First-principles data

crystal, symmetry, system, method, remark, result
rock salt ScS, -, "hafnium on the scandium site (Hf(Sc)), 1 in 16", DFT (PBEsol), -, density of states N(E) averaged over approximately EF ± 0.4 eV 0.533 states/eV per atom
PtAg3, Pm-3m, -, hybrid DFT (HSE06), -, density of states N(E) averaged over approximately EF ± 0.4 eV 0.232 states/eV per atom
CaMgSc₂Zn₄, "R3̄m, rhombohedral", -, MS-PBEl, -, density of states N(E) averaged over approximately EF ± 0.4 eV 0.513 states/eV per atom
Ca₃Ni₄Si₄, "I4̄3m, cubic", "neutral silicon antisite on the nickel site (Si(Ni)), 33-atom cell", optB86b-vdW, -, density of states N(E) averaged over approximately EF ± 0.4 eV 0.473 states/eV per atom
Nb₅W₂Mo₅, "C2/m, monoclinic", "neutral vacancy on the niobium sublattice (V(Nb)) (next to 6 Mo, 6 Nb and 2 W), 36-atom cell", HISS, -, density of states N(E) averaged over approximately EF ± 0.4 eV 0.525 states/eV per atom
Hf₂Zr₂WC₅, "R3m, rhombohedral", "molybdenum on the hafnium site (Mo(Hf)) (site 2 of 2), 1 in 6", HISS, "doubtful: the cells may differ in a second way, such as a distortion that only some of them made, so their differences needn't come from the stated change", density of states N(E) averaged over approximately EF ± 0.4 eV 0.177 states/eV per atom
A15 W₃Si, "Pm3̄n, cubic", "neutral vacancy on the silicon sublattice (V(Si)), 32-atom cell", HISS, -, density of states N(E) averaged over approximately EF ± 0.4 eV 0.330 states/eV per atom
Ca₂Pt₃InAl₄, "P4̄m2, tetragonal", "yttrium on the calcium site (Y(Ca)), 12.5% Y", hybrid DFT (HSE06), -, density of states N(E) averaged over approximately EF ± 0.4 eV 0.394 states/eV per atom
HfMn₄In, "F4̄3m, cubic", -, r2SCAN+rVV10, -, density of states N(E) averaged over approximately EF ± 0.4 eV 0.610 states/eV per atom; near-EF spin polarization -6.13 %; largest atomic spin magnetic moment 3.610 Bohr magnetons
Hf2Ta2C3N, Pmmm, "neutral C-on-N antisite, 32-atom cell", DFT (PBEsol), -, density of states N(E) averaged over approximately EF ± 0.4 eV 0.235 states/eV per atom
Ti₈ZnSb₂, "C2/m, monoclinic", -, DFT (PBEsol), -, density of states N(E) averaged over approximately EF ± 0.4 eV 1.140 states/eV per atom
BaIrPtS2O4, C2, -, OFR2, -, density of states N(E) averaged over approximately EF ± 0.4 eV 0.535 states/eV per atom; near-EF spin polarization -8.66 %; largest atomic spin magnetic moment 0.974 Bohr magnetons
Hf₂PdNi₃Al₂, "P3m1, trigonal", -, DFT (LDA), -, density of states N(E) averaged over approximately EF ± 0.4 eV 0.569 states/eV per atom
Al2PAs, R-3m, -, DFT (PBEsol), -, density of states N(E) averaged over approximately EF ± 0.4 eV 0.317 states/eV per atom; Voigt–Reuss–Hill shear modulus 50.52 GPa; Young's modulus (Voigt–Reuss–Hill average) 129.3 GPa; elastic stiffness constant C11 163.4 GPa; elastic stiffness constant C12 61.63 GPa; elastic stiffness constant C13 71.15 GPa
Pt₅S₅Se₄Te, "P3m1, trigonal", "neutral sulfur antisite on the platinum site (S(Pt)) (site 1 of 5), 45-atom cell", r2SCAN+D3(BJ), -, density of states N(E) averaged over approximately EF ± 0.4 eV 0.222 states/eV per atom
FeCoPt₂, "Cmmm, orthorhombic", "ruthenium on the iron site (Ru(Fe)), 1 in 8", DFT (PBEsol), -, density of states N(E) averaged over approximately EF ± 0.4 eV 1.020 states/eV per atom; near-EF spin polarization -43.93 %; total magnetic moment per cell 41.07 Bohr magnetons; largest atomic spin magnetic moment 2.983 Bohr magnetons